r²SCAN run on Ba₂Au₇As [P4̄m2] finished: states at the Fermi level = 0.27 per eV per atom
r²SCAN+rVV10 run on Ba₃AgAs₄ [Immm] finished: states at the Fermi level = 0.20 per eV per atom
r²SCAN run on SrRhAl₄Si₂ [P4/mmm] finished: states at the Fermi level = 0.20 per eV per atom
r²SCAN run on Fe₂CoRh [P4/mmm] finished: states at the Fermi level = 0.65 per eV per atom
r²SCAN run on Nb2V3Ga [P63/mmc] finished: states at the Fermi level = 1.05 per eV per atom
r²SCAN run on SmCuSn [P6₃/mmc] finished: states at the Fermi level = 0.26 per eV per atom
r²SCAN run on ScRhGa2 [Cmcm] finished: states at the Fermi level = 0.57 per eV per atom
r²SCAN run on Y₂CuZn₃Al₄ [P4̄m2] finished: states at the Fermi level = 0.32 per eV per atom
r²SCAN run on Ti₄Pd₅Cu [P4/mmm] finished: states at the Fermi level = 0.58 per eV per atom
r²SCAN run on MgAg₆Ga₂ [C2/m] finished: states at the Fermi level = 0.27 per eV per atom
r²SCAN+rVV10 run on SrHf₄S₈ [C2/m] finished: states at the Fermi level = 0.33 per eV per atom
r²SCAN run on PdAuGe₂ [P3̄m1] finished: states at the Fermi level = 0.29 per eV per atom
r²SCAN run on SrAuZn₂Si [I4mm] finished: states at the Fermi level = 0.29 per eV per atom
r²SCAN+rVV10 run on GeTeSe [Immm] finished: states at the Fermi level = 0.23 per eV per atom
r²SCAN run on Sc₄Mo₂Sn₃C₃ [C2/c] finished: states at the Fermi level = 0.23 per eV per atom
r²SCAN run on MgTiPd₂Cu₂Al₂ [P4̄m2] finished: states at the Fermi level = 0.39 per eV per atom